DFT results

We ran r2SCAN meta-GGA on the (001) RuAuAl2 surface (P4/mmm, tetragonal) and found that its work function is 5.03 eV.